At the r2SCAN+U level, K2CuV2O7 [P-421m] (remark: the magnetic order is undecided) shows a maximum on-site magnetic moment of 0.65 μ_B, a magnetization of 0.06 T and a ferromagnetic stabilization energy relative to the lowest competing magnetic order of -1 meV per magnetic atom. According to r2SCAN+rVV10, TiNbTe<sub>3</sub> [Cm] (remark: the magnetic order is undecided) has a maximum on-site magnetic moment of 0.79 μ_B, a magnetization of 0.08 T and an abs((N_↑ − N_↓)/(N_↑ + N_↓)) at E<sub>F</sub> of 9 %.